First-principles data

tetragonal Ti3Rh2Ag in P4/mmm; rev-vdW-DF2; net magnetization: 0.15 μB/atom
monoclinic ordered MgSn0.5Ge0.5O3 in C2/m; r2SCAN+D3(BJ); maximum zone-centre vibrational frequency of the computational cell: 725.0 1/cm